DFT results

Compound, Space group, Case, Functional, Remark, Result
hafnium zirconium nickel silicide (HfZrNi2Si4), #6, +3% biaxial strain in the (001) plane, LDA, -, volume 14.0 A^3/atom
GeS, -, sheet, HSE06@PBE, -, computed band gap Eg 1.86 eV
monoclinic O3RbTa, -, +1.2% uniaxial strain along [010], PBEsol, doubtful, harmonic mean of the directional hole effective masses 5.284 m₀
aluminum indium gallium oxide (Al2InGaO6), #146, -2% biaxial strain in the (0001) plane, SevenNet-0 (machine-learned potential), -, strain energy per atom 10.99 meV/atom; mean in-plane stress (negative in compression) -8.997 GPa